Computed values

compound & symmetry & case & method & remark & result \\
\hline
(2×1)-reconstructed Si(100) carrying one Cl on every dimer atom & - & etch step (*Ge)2(*SiCl)SiCl → the surface without it + SiCl2(g) (SiCl2 leaving, with its neighbour's Cl; Ge in place of two of the site's Si neighbours), 1.18 nm² cell & transition-state theory on HSE06-D3(BJ)//r²SCAN+rVV10 & r2SCAN+rVV10 missed its lab check on barriers; for the first to leave a perfect terrace; the products lie above the transition state; the saddle may be that of another motion & log10 of the rate constant of crossing the barrier in s⁻¹ (25 °C) -65.5; log10 of the rate constant of crossing the barrier in s⁻¹ (250 °C) -30.8; log10 of the rate constant of crossing the barrier in s⁻¹ (600 °C) -12.3 \\
Ir & Fm-3m & cleavage through a sheet of interstitial H in the (111) plane, 3.91 H per nm² or 1 per 4 primitive cells of the plane, neutral cell, cut between atomic planes 2.22 Å apart & r²SCAN+rVV10 on r²SCAN geometries & not checked against measurements & change in the rigid work of separation per H atom (from the pure crystal's) -1.40 eV; peak traction (in rigid separation, estimated at r2SCAN's peak opening) 38.9 GPa; relative change in the peak traction (from the pure crystal's, estimated at r2SCAN's peak opening) -13.7 % \\
clean Mo(110) & - & reaction C4H7O* + H2O → butanal + OH* at a full inhibitor layer of butanal (bound by butanal → C4H7O* + ½ H2; 5.9 per nm²), 1.54 nm² cell & rev-vdW-DF2//r²SCAN+rVV10 & r2SCAN+rVV10 missed its lab check on layers' densities and losses; a higher saddle may lie on the way; the reference surface relaxed to a lower form & activation barrier (from the adsorbed state) 0.60 eV; transition-state energy (relative to the separated reactants) 0.52 eV \\
the reaction Me-amd* + NH3* → HMe-amd* + NH2* on Ru(0001) & - & HMe-amd: N,N'-dimethylacetamidine, Me-amd: N,N'-dimethylacetamidinate & RPBE//rev-vdW-DF2 & - & activation barrier from the separately adsorbed reactants 1.00 eV \\
dissociative attachment of a free electron to NbFCl$_{3}$ (gas phase, products NbCl$_{3}$⁻ and F) & - & - & CCSD(T)//ωB97X-D3(BJ) & not checked against measurements & thermochemical threshold energy at 0 K 3.46 eV \\
V_O–H complex near the a-Al$_{2}$O$_{3}$/a-In$_{3}$GaZn$_{2}$O$_{8}$ interface & - & 0.6 Å into the amorphous In3GaZn2O8 from interface 2 & HISS & one site in one model; the glass itself may hold the carrier; the passivant doesn't stay bonded at the defect; the same calculation in HSE06 missed its lab check & transition level above valence band of amorphous In3GaZn2O8 (+3/+1) 2.71 eV \\
amorphous phase of In-Ga-Zn-O with 1:1:4 cation stoichiometry & - & Zn atom (bonded to 4 O; 3.29 Å from the defect) at an O vacancy holding one H (charge -1; as H on metal; the missing O was bonded to 1 In, 1 Ga and 2 Zn; nearest metals Zn at 1.6 Å, In at 1.6 Å, Zn at 2.1 Å, Zn at 2.4 Å and Ga at 2.9 Å) & r2SCAN meta-GGA & such values missed their lab check; a learned potential made the glass; it may ionize in a larger cell; metals trap two of the electrons, and in HSE06 such forms are almost never as stable as charge +1 & quadrupole coupling C_Q of ⁶⁷Zn 13.2 MHz; field-gradient asymmetry η 0.43 \\
amorphous phase of In-Ga-Zn-O with 1:1:2 cation stoichiometry & - & Zn atom (bonded to 4 O; 3.73 Å from the defect) at an O vacancy holding two H (charge +2; as one H on metal and a hydroxyl; the missing O was bonded to 3 In and 1 Zn; nearest metals Zn at 1.9 Å, In at 2.0 Å, In at 2.3 Å, In at 2.9 Å and Zn at 3.7 Å) & r2SCAN meta-GGA & not checked against measurements; a learned potential made the glass; without the cell's charged background, about 0.2 eV higher per unit of positive charge; with the core hole its sign may differ & initial-state Zn 1s binding-energy shift (relative to its element's mean in the defect-free film) 0.80 eV; initial-state Zn 1s binding-energy shift (relative to the same atom without the defect) 0.01 eV \\
hexagonal La2O3 & P-3m1 & Fe on La's site, in its lowest form at each charge & HSE06 hybrid DFT & the supercell may bias an open shell's anisotropy; not checked against measurements & change in formation energy at a hydrostatic volume change of -1.5% (charge +1, Fermi level at the valence band top) -22 meV; change in formation energy at a hydrostatic volume change of +1.5% (charge +1, Fermi level at the valence band top) 6 meV; change in formation energy at +2% biaxial strain in the (001) plane (charge +1, Fermi level at the valence band top) 269 meV; change in formation energy at -1% strain under uniaxial stress along [100] in the most favourable orientation (charge +1, Fermi level at the valence band top) -6 meV; change in formation energy at +1% strain under uniaxial stress along [100] in the most favourable orientation (charge +1, Fermi level at the valence band top) 3 meV \\
amorphous indium gallium oxide (In:Ga = 3:1 in atomic ratio) with interstitial fluorine & - & mean over sites, Fermi level at the conduction band minimum, against ½F2 & HSE06 hybrid DFT & a learned potential made the glass; not checked against measurements & formation energy (charge -1) -2.63 eV \\
clean W(110) & - & reaction [C4H10O3P]H* + MoO2Cl2 → [C4H10O3P]MoOCl2(OH)* at a full inhibitor layer of butylphosphonic acid (bound by BuPO3H2 → PC4H10O3* + ½ H2; 5.4 per nm²), 1.48 nm² cell & r²SCAN+rVV10 & - & reacting H-O distance at the transition state (shorter of two) 0.99 Å; reacting H-O distance at the transition state (longer of two) 1.84 Å; reacting Mo-O distance at the transition state 2.88 Å \\
(Ga, Ta) co-doped rutile TiO$_{2}$ with 1 Ga and 1 Ta on Ti sites in 8 formula units & - & lowest arrangement found, stress-free, space group Cm & r²SCAN+rVV10 & not checked against measurements & mean bond length of Ti 1.952 Å; shortest bond of Ti 1.837 Å; effective coordination number of Ti 5.8; largest displacement of Ti from its ideal site 0.14 Å; mean bond length of Ga 1.981 Å; shortest bond of Ga 1.964 Å \\
HF-induced splitting of Si(CH$_{3}$)(NH$_{2}$)$_{2}$-NHSiH$_{3}$ (SiCN model cluster) at its Si–N bond under aqueous conditions & - & 3 further explicit waters, etchant at 1 mol/L, an alternative to the lowest path found, associative path & ωB97M-V/C-PCM//B3LYP-D4 & this method missed its lab check; ωB97M-V's Si-N barriers are far below those from measured etch rates & Gibbs energy barrier at 25 °C (largest rise from the reactants or any minimum reached first) 71.6 kJ/mol \\
gas-phase reaction MoH2Cp2 + SiH3NHSiH3 → MoH(N(SiH3)2)Cp2 + H2 & - & second reactant: a molecular model of an imide bridge; surface modeled: silicon nitride & PBE0-D3(BJ)//ωB97X-D3(BJ) & not checked against measurements & activation enthalpy at 298 K (from separated reactants, singlet path) 221.1 kJ/mol \\
free-standing (100) slab of antipolar orthorhombic (Pbca) HfO$_{2}$ with 6 cation layers & - & indexed on a 10.0 × 5.2 × 5.0 Å cell, with 1 × (O replaced by 2 Cl) on each face per 26 Å² cell & one-shot HSE06 on r²SCAN+rVV10 orbitals and geometries & not checked against measurements; the k-mesh can miss a band edge & electron affinity (from the bulk band edge, mean of both faces) 3.62 eV \\
an adlayer of CHC on Al-terminated θ-CuAl2(001) & - & 1.46 nm² cell & rev-vdW-DF2 & not checked against measurements; the surface itself rearranges; the thin slab's top layer has slid & mean formation energy per adsorbate (5.5 per nm², against CH4(g) and H2(g)) 3.30 eV \\
gaseous SiCl3(NH3) & - & name: amminetrichlorosilicon & binary-encounter-Bethe (BEB) theory on Hartree-Fock orbitals with an ωB97M-V threshold & not checked against measurements & total electron-impact ionization cross section at 8 eV 0.0304 Å²; total electron-impact ionization cross section at 10 eV 0.320 Å²; total electron-impact ionization cross section at 12 eV 0.595 Å²; total electron-impact ionization cross section at 15 eV 2.25 Å²; total electron-impact ionization cross section at 20 eV 5.84 Å²; total electron-impact ionization cross section at 30 eV 10.8 Å² \\
gas-phase dissociative electron attachment e⁻ + Mo(NtBu) → Mo + NtBu⁻ & - & - & ωB97M-V//ωB97X-D3(BJ) & not checked against measurements; unsure, as CCSD(T) disagrees; a ground state's spin is unsure & thermochemical threshold energy at 0 K 3.05 eV \\
a-SiO$_{2}$ terminated by OH at an areal density of 4.1 nm⁻² & - & loss peak (mostly the O-H stretch of OH bonded to Si; the higher in wavenumber of 2 such) in the infrared difference spectrum (after less before, reacting groups only, field normal to the surface, 20 cm-1 line width) of the step O-H* + SiHCl3 → O-SiHCl2* + HCl, 1.5 nm² cell & r²SCAN+rVV10 & not checked against measurements; one small patch, and a learned potential made the glass; the product may have lower forms & infrared intensity lost (per cell, as that of one line of the same height) 60 km/mol \\
gas-phase reaction SiCl3OC(CH3)(CHC(CH3)(O)) → SiCl3OC(CH3)(CHCO) + CH3 & - & - & ωB97M(2)//PBE0-D3(BJ) & not checked against measurements & reaction enthalpy at 298 K 381.4 kJ/mol \\
borophosphosilicate glass with three B and two P to 14 Si (modelled as Si28B6P4O75) & - & reaction Si-O + HF → Si-F + H-O of one molecule with one Si-O bond, at one 1.61 Å bond picked as typical, with the attacked Si bonded to 4 O, and the leaving O to 2 Si at an angle of 137° to the bond & PBE0-D3(BJ) on r²SCAN+rVV10 geometries & barely checked against measurements; the glass is a bond-switching model; probably about 0.2 eV too low, to judge by coupled cluster on molecules; the highest of 2 saddles & transition-state energy (relative to the free gas and the empty glass) 0.98 eV; activation barrier (from the molecule's lowest state beside the bond) 1.16 eV \\
gaseous CrOF & - & name: fluorooxochromium & ωB97X-D3(BJ) & - & zero-point energy 0.116 eV \\
gas-phase dissociation Si(OH)2(OMe)2 → Si(OH)2(OMe) + OCH3 & - & - & B2GP-PLYP-D3(BJ)//ωB97X-D3(BJ) & not checked against measurements & bond dissociation energy at 0 K 5.30 eV \\
D022 Al3V & I4/mmm & D022 structure & TASK & not checked against measurements & Fermi surface area summed over both spins 3.35 Å⁻²; mean Fermi velocity 2.94 ×10⁵ m/s; density of states at the Fermi level 0.181 states/(eV atom) \\